Rb2PaF6 (P42/mnm) by r2SCAN meta-GGA → Pa–F nearest-neighbor distance 2.20 Å, Rb–F nearest-neighbor distance 2.75 Å
La2Rh4ZnAs3 (#115) by r2SCAN meta-GGA → Rh–As nearest-neighbor distance 2.43 Å, Rh–Zn nearest-neighbor distance 2.48 Å, La–As nearest-neighbor distance 3.24 Å
Pt5AuP (#123) by r2SCAN meta-GGA → Pt–P nearest-neighbor distance 2.42 Å, Pt–Au nearest-neighbor distance 2.76 Å
Ni8Al2Sb (#12) by r2SCAN meta-GGA → Ni–Al nearest-neighbor distance 2.41 Å, minimum Ni–Ni interatomic distance 2.41 Å, Ni–Sb nearest-neighbor distance 2.51 Å
V3Se2S2 (#12) by r2SCAN meta-GGA → V–S nearest-neighbor distance 2.37 Å, V–Se nearest-neighbor distance 2.58 Å
Sr8MgAu2 (#12) by r2SCAN meta-GGA → Sr–Au nearest-neighbor distance 3.28 Å, Sr–Mg nearest-neighbor distance 3.63 Å
CePmO2I2 (P4mm) by r2SCAN+rVV10 → Pm–O nearest-neighbor distance 2.33 Å, Ce–O nearest-neighbor distance 2.35 Å, Pm–I nearest-neighbor distance 3.43 Å, Ce–I nearest-neighbor distance 3.44 Å
Zr3Co8Au (#156) by r2SCAN meta-GGA → minimum Co–Co interatomic distance 2.39 Å, Zr–Co nearest-neighbor distance 2.77 Å, Co–Au nearest-neighbor distance 2.83 Å